Crystal & Symmetry & Case & Functional & Remark & Electron effective mass [m0] \\
\hline
platinum disulphide & P$\bar{3}$m1, #164 & ultrathin sheet, N = 5 layers & LDA (VWN) & doubtful: the gap is so narrow that the bands may be inverted & 0.35 \\
SnSi$_2$Ge$_3$ & Pmn2$_1$, #31 & - & rev-vdW-DF2 & doubtful: the gap is so narrow that the bands may be inverted & 0.02 \\
HfZrGe2O8 & P422 & - & PBEsol & - & 1.08 \\
Hf$_3$ZrO$_8$ & P1, #1 & - & PBEsol & - & 1.34 \\
3R-tungsten(IV) sulfide & R3m, #160 & ultrathin sheet, 1L & GLLB-SC & - & 0.31 \\
In$_3$AlGa$_4$As$_8$ & Pm, #6 & - & LDA & doubtful: the gap is so narrow that the bands may be inverted & 0.02 \\
Ge$_2$TeSe & Pmc2$_1$, #26 & - & rev-vdW-DF2 & doubtful & 0.25 \\
MgSn3PbSe3Te2 & Cm & - & PBE & doubtful: the gap is so narrow that the bands may be inverted & 0.20 \\
TiSi$_3$O$_8$ & C222, #21 & - & PBEsol & - & 3.28 \\
MgCdZn$_4$S$_4$Se$_2$ & C222, #21 & - & PBE & - & 0.15 \\
AlInO$_3$ & R32, #155 & - & PBE & - & 0.27 \\
AlInGa2O6 & R3 & - & mBJ & - & 0.33 \\
AgP2SbSe6 & C2 & sheet, 2 layers & PBE+D3(BJ) & - & 0.16 \\
Al$_2$AsPO$_8$ & I$\bar{4}$, #82 & - & PBE & - & 0.70 \\
HfTeO$_5$ & Pnma, #62 & - & PBE & - & 0.59 \\
Ba$_3$CaTi$_4$O$_{12}$ & Im$\bar{3}$m, #229 & - & r²SCAN & - & 0.62 \\
Na$_4$MgZnSi$_2$O$_8$ & P1, #1 & - & r²SCAN & - & 0.44 \\
α-germanium(II) sulfide & - & ultrathin sheet, N = 3 layers & r²SCAN & - & 1.45 \\
Sn$_3$S$_2$Se$_4$ & Cm, #8 & - & PBE+D3(BJ) & doubtful & 0.30 \\
chromium(III) oxide chloride & Pmmn, #59 & ultrathin sheet, N = 3 layers & r2SCAN+rVV10 & - & 1.20 \\
SnGeSi2O8 & C2 & - & PBE & - & 0.63 \\
TiSnGe4O12 & C2 & - & PBEsol & - & 0.49 \\
Cd$_2$Bi$_2$O$_4$BrCl & Pm, #6 & - & optB86b-vdW & - & 0.58 \\
LiAg$_3$Br$_4$ & C2/m, #12 & - & PBE & - & 0.23 \\